Computed values

Calculations on Ir3Zr3Hf2N in P63/mcm with r²SCAN yield a crystal density of 13.26 g cm⁻³, an E_hull (compound itself excluded from the hull) of 45 meV per atom, an E_coh of 7.36 eV atom⁻¹ and a N(E_F) of 0.79 per eV per atom. With r²SCAN+rVV10, we obtain for PbBaSe2 in R-3m an electron DOS mass of 0.31 m₀, a m*_e along the lightest axis of 0.21 m₀, an electron effective mass in the heaviest direction of 0.81 m₀, a vertical energy gap from the conduction band edge to the next band up of 1.22 eV, a hole DOS mass of 0.60 m₀ and a smallest principal effective mass of holes of 0.53 m₀. With r²SCAN+rVV10, for the best-conducting or the mean polarisation, we obtain for Li6Al5H5 in R-3m (wavelength: 633, thickness: 10) an E_pl of the lowest plasmon mode (best-conducting or average polarization) of 15.24 eV. With PBE, we obtain for Al2PdMg6 in P-62m a crystal density of 2.85 g cm⁻³, an E_hull (compound itself excluded from the hull) of 31 meV per atom, an E_coh of 2.36 eV atom⁻¹ and a N(E_F) of 0.36 per eV per atom.